Calculated properties

| Compound | Functional | Result |
|---|---|---|
| oxygen jump along the NH-Ge-CH2 linkage in model B of amorphous SiO2 strained by -2.1% (germanium in place of Si⁴⁺, NH and CH2 each in place of oxygen, around site 1, Si-O-Si bond angles of 117° and 130°) | HSE06 | energy change in the hop -1.44 eV; migration barrier 2.82 eV |
| B for Ge in the film (site 3, with 4 Ti and 3 Si as neighbours) at a contact of amorphous Ti0.50(Si,Ge)0.50 on Si0.5Ge0.5, wide sample 3 | a tunnelling model on HSE06 + spin-orbit coupling | log10 of the contact resistivity in Ω cm² -8.71 |